crystal & space group & case & theory & result \\
\hline
Si5C & I-4m2 & - & revTPSS & density of states within about 0.2 eV of the Fermi level 0.055 states/eV per atom \\
TiAs & Fm-3m & - & DFT (PBEsol) & density of states within about 0.2 eV of the Fermi level 0.746 states/eV per atom; mean Fermi velocity 4.508 10⁵ m/s; shear modulus (Hill average) 68.02 GPa; Young's modulus (Hill average) 173.4 GPa; elastic constant C11 308.9 GPa; elastic constant C12 38.28 GPa \\
TaVC2 & R-3m & - & DFT (PBE) & density of states within about 0.2 eV of the Fermi level 0.389 states/eV per atom; mean Fermi velocity 5.084 10⁵ m/s \\
CuNiAl & Pmmm & - & DFT (PBEsol) & density of states within about 0.2 eV of the Fermi level 0.425 states/eV per atom; mean Fermi velocity 6.310 10⁵ m/s; shear modulus (Hill average) 53.47 GPa; Young's modulus (Hill average) 140.9 GPa; Poisson's ratio (Hill average) 0.318; longitudinal speed of sound in a polycrystal 5.811 km/s \\
FeB-type TiSi & - & +2% equibiaxial strain in (001) & DFT (PBEsol) & density of states within about 0.2 eV of the Fermi level 0.302 states/eV per atom; energy relative to the unstrained cell 11.55 meV/atom; mean in-plane stress, positive in tension 6.155 GPa \\
TaOs2Al & Fm-3m & on the lattice of VOs2Al & DFT (PBEsol) & density of states within about 0.2 eV of the Fermi level 0.069 states/eV per atom \\
AuAgHg6 & R-3m & - & r2SCAN+rVV10 & density of states within about 0.2 eV of the Fermi level 0.308 states/eV per atom \\
GeCPb6 & Cm & - & DFT (PBEsol) & density of states within about 0.2 eV of the Fermi level 0.401 states/eV per atom \\